DFT results

When YAg2 [P6/mmm, No. 191] (on the lattice of YGa2) is calculated with r2SCAN, the lowest zone-center optical phonon frequency (negative if imaginary) is -99.86 cm⁻¹.
When ordered Si0.5Ge0.5 [P3m1, No. 156] (-1% uniaxial strain along [1-100]) is calculated with GFN1-xTB (tight binding), the lowest zone-center optical phonon frequency (negative if imaginary) is 49.91 cm⁻¹.
We ran PET-OMat-S (machine-learned potential) on Mn2PBr [P3m1] (remark: not the ground state; doubtful: it relaxed to a cell whose proportions differ from the given one's by over 8%) and found that its lowest zone-center optical phonon frequency (negative if imaginary) is 27.93 cm⁻¹.
When NaCl-type strontium selenide (+2.4% uniaxial strain along [001]) is calculated with PBEsol, the lowest zone-center optical phonon frequency (negative if imaginary) is 111.7 cm⁻¹, the average high-frequency dielectric constant is 5.358, the isotropically averaged refractive index n(λ → ∞) is 2.315 and the birefringence n_∥ − n_⊥ relative to the optic axis is -0.012. Experimentally, unstrained SrSe (Fm-3m) has a refractive index of 2.22 (at 589 nm). Experimentally, unstrained SrSe (rock-salt, Fm-3m) has an electronic permittivity of 4.9.
We ran SevenNet-l3i5 (machine-learned potential) on Fe2CoNi [Pmma, No. 51] and found that its lowest zone-center optical phonon frequency (negative if imaginary) is 49.67 cm⁻¹.
We ran LDA on ordered GaTe0.25Se0.25S0.5 [P3m1, No. 156] and found that its lowest zone-center optical phonon frequency (negative if imaginary) is 15.80 cm⁻¹.
We ran PBE on SrAl2ZrO6 [P4/mmm, No. 123] and found that its lowest zone-center optical phonon frequency (negative if imaginary) is -246.9 cm⁻¹.
When 1T-TiSe2 [P-3m1] (-2.4% biaxial strain in the (0001) plane) is calculated with r²SCAN+rVV10, the lowest zone-center optical phonon frequency (negative if imaginary) is 144.7 cm⁻¹.
When Cd7Se2Te5 [R3m, No. 160] is calculated with Stillinger-Weber (force field), the lowest zone-center optical phonon frequency (negative if imaginary) is 23.58 cm⁻¹.
We ran PBEsol on BaAgBi [P63/mmc, No. 194] (at 0.5 GPa) and found that its lowest zone-center optical phonon frequency (negative if imaginary) is 30.03 cm⁻¹.
We ran PBEsol on wurtzite gallium antimonide (+2.4% uniaxial strain along [11-20]) and found that its lowest zone-center optical phonon frequency (negative if imaginary) is 36.22 cm⁻¹.
We ran MACE-MPA-0 (machine-learned potential) on C14 SrMg2 [P63/mmc] (on the lattice of BaMg2) and found that its lowest zone-center optical phonon frequency (negative if imaginary) is 53.85 cm⁻¹.
When W2IrAg [Pmm2] is calculated with PET-OMat-S (machine-learned potential), the lowest zone-center optical phonon frequency (negative if imaginary) is 73.65 cm⁻¹.
When InBNP [P3m1, No. 156] (at 12 GPa) is calculated with PBEsol, the lowest zone-center optical phonon frequency (negative if imaginary) is 116.6 cm⁻¹.
When willemite-II Si3N4 [I-43d] is calculated with PBEsol, the lowest zone-center optical phonon frequency (negative if imaginary) is 272.7 cm⁻¹, the average high-frequency dielectric constant is 4.735, the isotropically averaged refractive index n(λ → ∞) is 2.176 and the birefringence n_∥ − n_⊥ relative to the optic axis is 0.000. Experimentally, Si3N4 (amorphous) has an electronic permittivity of 3.8 and a refractive index of 2.05 (298 K).
When NiPb2 [Pnnm] is calculated with PBE, the lowest zone-center optical phonon frequency (negative if imaginary) is 30.63 cm⁻¹.
When Sc2AlN3 [I4/mmm, No. 139] (+3% uniaxial strain along [110], other dimensions held) is calculated with r2SCAN, the lowest zone-center optical phonon frequency (negative if imaginary) is -189.5 cm⁻¹.
We ran SevenNet-l3i5 (machine-learned potential) on aluminum niobate (AlNbO4) [P21/c, No. 14] and found that its lowest zone-center optical phonon frequency (negative if imaginary) is -228.8 cm⁻¹.
When ordered Ge0.125Si0.875C [P3m1, No. 156] is calculated with PET-OMAD-S (machine-learned potential), the lowest zone-center optical phonon frequency (negative if imaginary) is 92.68 cm⁻¹.
We ran PET-OMat-S (machine-learned potential) on MnCrF4 [Cmmm] and found that its lowest zone-center optical phonon frequency (negative if imaginary) is -253.9 cm⁻¹.
When ordered Hg0.5Zn0.5Se [P3m1, No. 156] (+1.5% shear strain between [11-20] and [1-100]) is calculated with MACE-MPA-0+D3(BJ) (machine-learned potential), the lowest zone-center optical phonon frequency (negative if imaginary) is 25.79 cm⁻¹.
We ran r2SCAN on ordered Sn0.5Si1.5Ge3Pb [P31m, No. 157] (-0.8% biaxial strain in the (0001) plane) and found that its lowest zone-center optical phonon frequency (negative if imaginary) is 44.57 cm⁻¹.
We ran PET-OMat-S (machine-learned potential) on ordered Mo0.5W0.5N [Pmm2, No. 25] and found that its lowest zone-center optical phonon frequency (negative if imaginary) is 123.9 cm⁻¹.
When BaSrTiSnO6 [Pmm2, No. 25] is calculated with MACE-MPA-0 (machine-learned potential), the lowest zone-center optical phonon frequency (negative if imaginary) is 71.26 cm⁻¹.